Compound	Method	W_sep [J/m²]	Shortest nearest-neighbour distance across the interface [Å]	Interface dipole potential step ΔV [eV]
tetragonal BiOF(001)/cubic Si(110) interface, coincidence cell 4	r2SCAN+rVV10	0.787	1.69	-1.15